crystal & system & method & remark & In 3d5/2 core-level binding energy (CLBE, from the surface's pre-adsorption vacuum level, aligned to one measured peak) [eV] \\
\hline
C-type (bixbyite) In2O3(111) without adsorbates & surface In atom (bonded to 5 O, and to N of the adsorbate; 1.2 Å below the adsorbate-free surface's top heavy atom) beside intact adsorbed SiMe3(NMe2), surface coverage 0.56 nm⁻² & HSE06 ΔSCF on r²SCAN+rVV10 geometries & its lab check passed, but had no case like this; its calibration, in a metal, may not carry over & 449.53 \\